Crystal	System	Functional	Remark	IIR per cell (E ⊥ surface) [km/mol]
clean Si(001)-(2×1) surface	band of the bend of SiH bonded to C and two Si (the lower in wavenumber of 2 such; one mode per cell) at the reacting site after the step SiH4(g) → SiH3* + H* (at the two atoms of one dimer (bare Si and bare C)), supercell cross-section 2.4 nm²	rev-vdW-DF2	not checked against measurements; the product may have lower forms	0.0